Simulation summary

Si monovacancy near the interface between Si4O5N2 and Si(001), d = 1.0 Å into Si from interface 1, site coordinated by 1 O and 3 Si atoms; HSE06 (remark: one site in one model; this method missed its lab check); transition level above valence band of Si (+1/0) 0.40 eV; transition level below conduction band of Si (+1/0) 0.73 eV; transition level above valence band of amorphous Si4O5N2 (+1/0) 2.90 eV; transition level below conduction band of amorphous Si4O5N2 (+1/0) 3.11 eV
interstitial H near the interface of nitrided SiO2 on Si(110), 9.4 Å deep in the Si from interface 1, bonds to 2 Si at charge +1 vs. 1 Si at charge -1; HISS (remark: one site in one model; a metastable level in HSE06; the same calculation in HSE06 missed its lab check); transition level above valence band of Si (+1/0) 1.18 eV
a Si vacancy near the interface of Si2N2O on Si(001), 3.5 Å into the Si from interface 1, at a site bonded to 4 Si; r2SCAN (remark: one site in one model; one charge is only metastable; a broken-symmetry spin state; the same calculation in HSE06 missed its lab check); transition level above valence band of Si (+1/0) -0.12 eV
O interstitial near the interfaces of Hf0.5Zr0.5O2 on SiO2 on Si(001), upper (001) Si/SiO2 face, interface 1, 0.6 Å into Si, bonded to 2 Si (charge 0) or 2 Si (charge -2); TASK (remark: one site in one model; a metastable level in HSE06; its rebonding leaves an atom further out short of a bond; not converged with the cell's size; its depth differs with its charge; the same calculation in HSE06 missed its lab check); transition level above valence band of Si (-1/-2) 0.80 eV
H interstitial close to the Si(001)/HfSiO4 interface, 0.2 Å into the amorphous HfSiO4 from interface 1, the upper (001) face of Si against HfSiO4, bonded to 1 Hf + 1 Si at charge +1, bonded to 1 Si at charge -1; HISS (remark: one site in one model; one charge is only metastable; includes a wider rearrangement of the stack; not converged with the cell's size; the same calculation in HSE06 missed its lab check); transition level above valence band of Si (+1/-1) 1.53 eV
interstitial H near the interface of pseudomorphic Si on Si0.75Ge0.25(001), 4.1-Å depth in Si0.75Ge0.25 relative to interface 1, 2 Si first neighbours at q = +1 versus 1 at q = -1; HSE06 (remark: one site in one model; a metastable level; this method missed its lab check); transition level above valence band of Si (0/-1) 0.50 eV; transition level below conduction band of Si (0/-1) 0.48 eV
H interstitial near the interfaces of ZrO2 on SiO2 on Si(001), 0.7 Å into the amorphous SiO2 from interface 1, the upper (001) face of Si against SiO2, bonded to 2 Si at charge +1, bonded to 1 Zr at charge -1; r2SCAN (remark: one site in one model; a metastable level in HSE06; its rebonding leaves an atom further out short of a bond; its depth differs with its charge; the same calculation in HSE06 missed its lab check); transition level above valence band of Si (+1/0) 0.50 eV
Si monovacancy near the interface between Al2O3 and Si(001), 1.8 Å into the Si from interface 2, the lower (001) face of Si against Al2O3, at a site bonded to 4 Si; r2SCAN (remark: one site in one model; a metastable level in HSE06; includes a wider rearrangement of the stack; not converged with the cell's size; the same calculation in HSE06 missed its lab check); transition level above valence band of Si (+2/+1) 0.20 eV
H interstitial close to the Si(001)/Si3N4 interface, within amorphous Si3N4, 1.5 Å off interface 2, attached to 1 N in charge state q = +1, to 1 Si in charge state q = -1; HISS (remark: one site in one model; one charge is only metastable; its depth differs with its charge; the same calculation in HSE06 missed its lab check); transition level above valence band of Si (+1/-1) 1.45 eV
O interstitial close to the Si(001)/HfO2 interface, 0.6 Å into the Si from interface 1, the upper (001) face of Si against HfO2, bonded to 2 Si at charge 0, bonded to 1 Hf + 1 Si at charge -2; r2SCAN (remark: one site in one model; one charge is only metastable; not converged with the cell's size; its depth differs with its charge; the same calculation in HSE06 missed its lab check); transition level above valence band of Si (0/-2) 1.88 eV
O vacancy near an interface of the Al2O3/SiO2/Si(001) stack, 0.9 Å deep in a-SiO2 on the lower Si(001) face, interface 4, 2 Si neighbours; r2SCAN (remark: one site in one model; one charge is only metastable; includes a wider rearrangement of the stack; not converged with the cell's size; the same calculation in HSE06 missed its lab check); transition level above valence band of Si (+1/0) -2.19 eV